Computed values

Al2Ti5CN2(01-18) surface (R-3m) was studied in r2SCAN, where its γ_surf equals 2.08 J/m2. Within r²SCAN+rVV10, HgAg2GeSe3S(010) surface (Cm) is found to have a γ_surf of 0.46 J/m2. Zn4Ni3Li2(0001) surface (P-3m1) (NM calculation) was studied in r2SCAN, where its γ_surf equals 1.22 J/m2. Pt5Mg2Ge(110) surface (Cmmm) was studied in r2SCAN, where its γ_surf equals 1.66 J/m2. Sr3B2O6(01-12) surface (R-3c) was studied in r²SCAN+rVV10, where its γ_surf equals 0.95 J/m2. Within r2SCAN, Al2Ni(213) surface (I4/mmm) (NM calculation) is found to have a γ_surf of 1.80 J/m2. Within r2SCAN, Fe2Lu2P2N(001) surface (C2/m) is found to have a γ_surf of 1.03 J/m2. FeCuSe2(111) surface (P-42m) was studied in r2SCAN (remark: may be polar), where its γ_surf equals 0.58 J/m2. Within r²SCAN+rVV10, the (10-2) surface of Na2PdBr6 (P21/c) is found to have a γ_surf of 0.19 J/m2. Mo2Sc3Si3(11-22) surface (P63/mcm) was studied in r2SCAN, where its γ_surf equals 1.94 J/m2. Within r²SCAN+rVV10, CdAg2SiSe3S(010) surface (Cm) (remark: perhaps lowered by a distortion) is found to have a γ_surf of 0.54 J/m2. Nb2CP MAX phase(10-11) surface was studied in r2SCAN, where its γ_surf equals 2.12 J/m2. ZnMn3La2Ge4(001) surface (P-4m2) was studied in r2SCAN, where its γ_surf equals 1.14 J/m2. SmSbO4(001) surface (P21/c) was studied in r2SCAN, where its γ_surf equals 1.36 J/m2. V2SiC(10-11) surface (P63/mmc) was studied in r2SCAN, where its γ_surf equals 2.31 J/m2. Within r2SCAN, InY3O(111) surface (Pm-3m) is found to have a γ_surf of 1.05 J/m2. Within r2SCAN, Sc16Ge7SbSe32(111) surface (P-43m) is found to have a γ_surf of 0.46 J/m2. V2FeAgO7(100) surface (P-1) was studied in r²SCAN+U, where its γ_surf equals 0.50 J/m2. Within r²SCAN+rVV10, Co3ScC(211) surface (Pm-3m) is found to have a γ_surf of 2.79 J/m2. Within r²SCAN+rVV10, the (101) surface of LaAg2Bi2 (Cmcm) is found to have a γ_surf of 0.94 J/m2. Sc2CSb(20-21) surface (P63/mmc) was studied in r2SCAN, where its γ_surf equals 1.18 J/m2. Within r2SCAN, FeBi31O32Se16(102) surface (P4mm) (alternative termination) (remark: may be polar) is found to have a γ_surf of 0.55 J/m2. Ti3Zr12AuPb16O48(101) surface (P1) was studied in r2SCAN (remark: may be polar), where its γ_surf equals 0.78 J/m2. Ga2Pd8Te(20-1) surface (C2/m) was studied in r2SCAN, where its γ_surf equals 1.11 J/m2. Within r2SCAN, the (130) surface of Ti3GaN (Cmcm) is found to have a γ_surf of 1.99 J/m2. Al2YSi2(10-13) surface (P-3m1) was studied in r2SCAN, where its γ_surf equals 0.89 J/m2. Within r2SCAN, the (311) surface of ZnTa2N4 (Fd-3m) is found to have a γ_surf of 1.73 J/m2. Zr3AsN(130) surface (Cmcm) was studied in r2SCAN, where its γ_surf equals 1.41 J/m2. Ga31TlO48(101) surface (P1) was studied in r2SCAN, where its γ_surf equals 1.28 J/m2. Within r2SCAN, Ag4TeO5(40-1) surface (C2/c) (remark: may be polar) is found to have a γ_surf of 0.74 J/m2. Within r2SCAN, V8Y7LaO32(112) surface (I-4) is found to have a γ_surf of 1.07 J/m2. The (110) surface of KAu2Bi4 (P42/mnm) was studied in r²SCAN+rVV10, where its γ_surf equals 0.47 J/m2.